First-principles data

When Nb2Te3 in C2/m is calculated with LDA, the electronic density of states near the Fermi level (within about 0.2 eV) is 0.638 states/eV per atom.
When the (101) surface of NbMo4Cr in P4/mmm (11.8 Å film) is calculated with r²SCAN, the nearest-neighbor distance averaged over all atoms is 2.598 Å, the vertical distance between the film's topmost and bottommost nuclei is 10.53 Å and the shortest interatomic contact is 2.390 Å.
When Ni6Ag2Co3CuSn4 in Cm is calculated with PET-OMat-S (machine-learned potential), the formation energy per atom is 0.04 eV per atom.
We ran r²SCAN on the point defect Rb_i^{0} in Cs3RbBr4 (cesium rubidium bromide) in I4/mmm (32-atom cell, from the pure elements) and found that its E_form is 1.78 eV.
When the (101) surface of PdAg4Zn5 in P4/mmm (12.1 Å film) is calculated with LDA, the electronic density of states near the Fermi level (within about 0.2 eV) is 0.295 states/eV per atom.
When the point defect V_Br^{0} in Cs2SrMnBr6 (cesium strontium manganese bromide) in P-3m1 (30-atom cell, from the pure elements) is calculated with PBEsol, the E_form is 3.38 eV.
When PdPtSn2S8 (palladium platinum tin sulfide) in P-1 is calculated with HSE06+D3(BJ), the conduction-band effective mass is 0.56 mₑ.
We ran PET-OMAD-S (machine-learned potential) on MgPb7S8 (magnesium lead sulfide) in C2/m and found that its GH is 26.01 GPa, its Hill-averaged Young's modulus is 66.93 GPa, its highest Gamma-point phonon wavenumber of the calculated cell is 246.6 cm^-1, its isotropic Poisson ratio (VRH) is 0.287, its vL (polycrystal) is 3.461 km s⁻¹ and its speed of sound (shear waves, polycrystal) is 1.892 km s⁻¹.
We ran r²SCAN on the point defect Ti_W in HfTaW2Si2 (hafnium tantalum tungsten silicide) in Fmm2 (12.5% Ti) and found that its lattice constant a is 5.053 Å, its lattice parameter b is 8.743 Å, its lattice constant c is 8.521 Å, its average bond length at the dopant site (15 nearest neighbors) is 3.001 Å and its relative variation of the volume per atom is 0.475 %.
We ran HSE06 on a neutral Cd-on-Pb antisite in PbCdOCl2 in P21/c (40-atom cell) and found that its calculated width of the largest electronic gap close to EF is 3.973 eV and its calculated HOMO-LUMO energy gap ΔEHL is 3.973 eV.
When the (100) surface of intermetallic MgMnPd6 in I4mm (9.7 Å film) is calculated with PBEsol, the electronic density of states near the Fermi level (within about 0.2 eV) is 0.946 states/eV per atom, the near-EF spin polarization is 7.38 % and the largest local spin magnetic moment μ_spin is 4.104 Bohr magnetons.
We ran PBEsol on the point defect Hf_In^{0} (next to 4 Hf, 2 In and 6 Ti) in intermetallic Hf2Ti4In3 in C2/m (27-atom cell) and found that its electronic density of states near the Fermi level (within about 0.4 eV) is 1.072 states/eV per atom.